## BiO2 (100) covered by t-ZrO2 (100)
r²SCAN+rVV10 with HSE06 band edges results
valence offset (film less substrate): -0.205 eV
conduction offset (film less substrate): 3.18 eV

## junction between Ge0.625Si0.375 and Sn0.125Ge0.875 (substrate: Si0.25Ge0.75(110))
HSE06+SOC results
electron barrier from the first layer into the second: -0.200 eV
hole barrier from the first layer into the second: -0.619 eV
calculated first layer's gap: 0.962 eV
calculated second layer's gap: 0.142 eV

## SrN6 (011) on a CuGaSe2 (101) substrate, coincidence cell 2
r²SCAN+rVV10 results
work of separation: 0.435 J/m²
shortest distance across: 2.05 Å
interface dipole: -0.996 eV

## ε-niobium(III) nitride
DFT-r2SCAN results
energy of formation: -1.3 eV per atom
measured: NbN (phase not stated): formation enthalpy -1.225 eV/atom (298.15 K)